Mo(C6H6)2 adsorbed on Ru(0001) precovered with 1 ML H in fcc hollows, coverage 0.99 per nm², intact by r2SCAN+rVV10 => deformation energy of the surface 0.00 eV, deformation energy of the adsorbate 0.01 eV, interaction energy of the deformed adsorbate and surface -1.12 eV, nonlocal dispersion term of the adsorption energy -0.57 eV
MeNCH2 adsorbed on α-cristobalite SiO2(101) with 4.9 single silanols per nm², coverage 0.61 per nm², intact by r2SCAN+rVV10 => deformation energy of the surface 0.20 eV, deformation energy of the adsorbate 0.01 eV, interaction energy of the deformed adsorbate and surface -0.98 eV, nonlocal dispersion term of the adsorption energy -0.19 eV
O2/α-Al2O3(0001) adsorption system, bare surface, coverage 0.73 per nm², intact by r2SCAN+rVV10 => deformation energy of the surface 0.05 eV, deformation energy of the adsorbate 0.00 eV, interaction energy of the deformed adsorbate and surface -0.37 eV, nonlocal dispersion term of the adsorption energy -0.10 eV, zero-point energy change on adsorption 0.03 eV, highest harmonic wavenumber of the adsorbate 1577 cm-1
SiH3(NMe2) adsorbed on bare Si0.5Ge0.5(100), with buckled dimers (p(2×2)), coverage 0.82 per nm², intact by r2SCAN+rVV10 (remark: one random arrangement of the alloy; at best metastable, as a reacted form is lower in r2SCAN+rVV10) => deformation energy of the surface 0.38 eV, deformation energy of the adsorbate 0.42 eV, interaction energy of the deformed adsorbate and surface -2.51 eV, nonlocal dispersion term of the adsorption energy -0.40 eV
SiMe4 adsorbed on bare monoclinic ZrO2(-111), coverage 0.75 per nm², intact by r2SCAN+rVV10 => deformation energy of the surface 0.07 eV, deformation energy of the adsorbate 0.06 eV, interaction energy of the deformed adsorbate and surface -0.80 eV, nonlocal dispersion term of the adsorption energy -0.38 eV
GaEt3 adsorbed on chlorinated monoclinic HfO2(-111), with 2.3 terminal Cl and 6.9 bridging Cl per nm², coverage 0.76 per nm², intact by r2SCAN+rVV10 => deformation energy of the surface 0.01 eV, deformation energy of the adsorbate 0.04 eV, interaction energy of the deformed adsorbate and surface -0.76 eV, nonlocal dispersion term of the adsorption energy -0.47 eV
BCl3 on bare wurtzite-structured ZnO(10-10), coverage 0.75 per nm², intact by r2SCAN+rVV10 (remark: at best metastable, as a reacted form is lower in r2SCAN+rVV10) => deformation energy of the surface 1.02 eV, deformation energy of the adsorbate 2.27 eV, interaction energy of the deformed adsorbate and surface -5.92 eV, nonlocal dispersion term of the adsorption energy -0.39 eV, zero-point energy change on adsorption 0.03 eV, highest harmonic wavenumber of the adsorbate 1054 cm-1
BCl3 precursor or reactant on an unpassivated cubic TaN (100) surface, distorted, coverage 0.65 per nm², intact by r2SCAN+rVV10 (remark: distant slab atoms move, so it may depend on the cell's size; the thin slab distorts; the surface is metastable, as it has a lower form; a bond of the surface opens) => deformation energy of the surface 0.36 eV, deformation energy of the adsorbate 2.12 eV, interaction energy of the deformed adsorbate and surface -5.63 eV, nonlocal dispersion term of the adsorption energy -0.46 eV, zero-point energy change on adsorption 0.02 eV, highest harmonic wavenumber of the adsorbate 1048 cm-1
H2 adsorbed on fluorinated β-Ga2O3(010), with 2.9 terminal F and 8.7 bridging F per nm², coverage 0.73 per nm², intact by r2SCAN+rVV10 (remark: the surface is metastable, as it has a lower form) => deformation energy of the surface 0.05 eV, deformation energy of the adsorbate 0.01 eV, interaction energy of the deformed adsorbate and surface -0.33 eV, nonlocal dispersion term of the adsorption energy -0.05 eV, zero-point energy change on adsorption 0.13 eV, highest harmonic wavenumber of the adsorbate 4118 cm-1
H2O/OH:4H-SiC(0001), with each top-layer Si bonded to a single OH, coverage 1.02 per nm², intact by r2SCAN+rVV10 (remark: an idealized termination) => deformation energy of the surface 0.26 eV, deformation energy of the adsorbate 0.01 eV, interaction energy of the deformed adsorbate and surface -0.75 eV, nonlocal dispersion term of the adsorption energy -0.10 eV, zero-point energy change on adsorption 0.11 eV, highest harmonic wavenumber of the adsorbate 3778 cm-1
Mo(NtBu)2(NMe2)2 adsorbed on bare β-Mo2N(001), coverage 0.69 per nm², intact by r2SCAN+rVV10 (remark: the surface is metastable, as it has a lower form) => deformation energy of the surface 1.28 eV, deformation energy of the adsorbate 6.39 eV, interaction energy of the deformed adsorbate and surface -13.41 eV, nonlocal dispersion term of the adsorption energy -1.86 eV
SiH4 on chlorinated rutile TiO2(110) (2.6 terminal Cl and 2.6 bridging Cl per nm²), coverage 0.87 per nm², intact by r2SCAN+rVV10 (remark: at best metastable, as a reacted form is lower in r2SCAN+rVV10) => deformation energy of the surface 0.04 eV, deformation energy of the adsorbate 0.02 eV, interaction energy of the deformed adsorbate and surface -0.62 eV, nonlocal dispersion term of the adsorption energy -0.25 eV, zero-point energy change on adsorption 0.06 eV, highest harmonic wavenumber of the adsorbate 2283 cm-1
Sn(NMe2)4 adsorbed on TiN(111), with a full layer of O in the places of the next N, and H on one O in three, coverage 1.08 per nm², intact by r2SCAN+rVV10 (remark: an idealized termination; at best metastable, as a reacted form is lower in r2SCAN+rVV10) => deformation energy of the surface 0.00 eV, deformation energy of the adsorbate 0.03 eV, interaction energy of the deformed adsorbate and surface -0.83 eV, nonlocal dispersion term of the adsorption energy -0.64 eV
H2S on the bare (001) surface of TiSi2 in the C54 structure, coverage 0.64 per nm², intact by r2SCAN+rVV10 (remark: the thin slab distorts; the surface is metastable, as it has a lower form; at best metastable, as a reacted form is lower in r2SCAN+rVV10) => deformation energy of the surface 0.02 eV, deformation energy of the adsorbate 0.00 eV, interaction energy of the deformed adsorbate and surface -0.94 eV, nonlocal dispersion term of the adsorption energy -0.17 eV, zero-point energy change on adsorption 0.07 eV, highest harmonic wavenumber of the adsorbate 2617 cm-1
SF6 on AlN(0001) with the top Al atoms 75% NH2- and 25% NH3-covered, coverage 1.00 per nm², intact by r2SCAN+rVV10 (remark: the slab has an unscreened polarization field) => deformation energy of the surface 0.00 eV, deformation energy of the adsorbate 0.00 eV, interaction energy of the deformed adsorbate and surface -0.26 eV, nonlocal dispersion term of the adsorption energy -0.19 eV
atomic O adsorbed on a free sheet of graphene, coverage 0.77 per nm² by r2SCAN+rVV10 => deformation energy of the surface 0.86 eV, interaction energy of the deformed adsorbate and surface -2.63 eV, nonlocal dispersion term of the adsorption energy -0.08 eV, zero-point energy change on adsorption 0.10 eV, highest harmonic wavenumber of the adsorbate 1289 cm-1
MoO2Cl2 adsorbed on a bare In0.5Ga0.5As(110) slab, coverage 0.69 per nm², intact by r2SCAN+rVV10 (remark: the alloy is an ordered stand-in) => deformation energy of the surface 0.46 eV, deformation energy of the adsorbate 1.38 eV, interaction energy of the deformed adsorbate and surface -3.38 eV, nonlocal dispersion term of the adsorption energy -0.41 eV, zero-point energy change on adsorption 0.01 eV, highest harmonic wavenumber of the adsorbate 1007 cm-1
TaCl5 on a suspended single layer of MoS2, coverage 0.72 per nm², intact by r2SCAN+rVV10 => deformation energy of the surface 0.00 eV, deformation energy of the adsorbate 0.11 eV, interaction energy of the deformed adsorbate and surface -0.56 eV, nonlocal dispersion term of the adsorption energy -0.42 eV, zero-point energy change on adsorption 0.01 eV, highest harmonic wavenumber of the adsorbate 426 cm-1
NH adsorbed on a bare RuAl(110) slab, coverage 1.00 per nm², intact by r2SCAN+rVV10 => deformation energy of the surface 0.22 eV, deformation energy of the adsorbate 0.02 eV, interaction energy of the deformed adsorbate and surface -5.28 eV, nonlocal dispersion term of the adsorption energy -0.13 eV, zero-point energy change on adsorption 0.19 eV, highest harmonic wavenumber of the adsorbate 3481 cm-1
MeNHNH2 adsorbed on bare Cu(111), coverage 1.14 per nm², intact by r2SCAN+rVV10 => deformation energy of the surface 0.11 eV, deformation energy of the adsorbate 0.15 eV, interaction energy of the deformed adsorbate and surface -1.40 eV, nonlocal dispersion term of the adsorption energy -0.34 eV
TiCl4 adsorbed on fluorinated hexagonal La2O3(0001), with 15.0 F per nm², coverage 0.83 per nm², intact by r2SCAN+rVV10 (remark: one of several forms of this termination; the surface is metastable, as it has a lower form) => deformation energy of the surface 0.26 eV, deformation energy of the adsorbate 0.55 eV, interaction energy of the deformed adsorbate and surface -1.80 eV, nonlocal dispersion term of the adsorption energy -0.43 eV, zero-point energy change on adsorption 0.03 eV, highest harmonic wavenumber of the adsorbate 460 cm-1
EtSH adsorbed on Si(111), with one H on each top Si atom, coverage 0.87 per nm², intact by r2SCAN+rVV10 => deformation energy of the surface 0.01 eV, deformation energy of the adsorbate 0.00 eV, interaction energy of the deformed adsorbate and surface -0.26 eV, nonlocal dispersion term of the adsorption energy -0.19 eV
ClF3 adsorbed on amorphous InGaZnO4 with 6.9 OH per nm², coverage 0.86 per nm², intact by r2SCAN+rVV10 (remark: one small patch, and a learned potential made the glass; the surface is metastable, as it has a lower form; at best metastable, as a reacted form is lower in r2SCAN+rVV10) => deformation energy of the surface 0.38 eV, deformation energy of the adsorbate 0.32 eV, interaction energy of the deformed adsorbate and surface -1.98 eV, nonlocal dispersion term of the adsorption energy -0.29 eV, zero-point energy change on adsorption 0.02 eV, highest harmonic wavenumber of the adsorbate 613 cm-1
pyrrole adsorbed on β-Si3N4(0001) with 6.0 NH2 and 6.0 NH per nm², coverage 0.67 per nm², intact by r2SCAN+rVV10 => deformation energy of the surface 0.05 eV, deformation energy of the adsorbate 0.01 eV, interaction energy of the deformed adsorbate and surface -0.62 eV, nonlocal dispersion term of the adsorption energy -0.24 eV